First-principles data

At the r2SCAN+rVV10 level, PbZnO₃ (R-3) (face: (0 1 2)) shows a surface energy of the lowest termination of (012) of 0.76 J/m².